Simulation summary

## (11-20) AlInPAs surface (R3m, #160), 8.2 Å film
PBE results
surface energy γ: 0.53 J/m²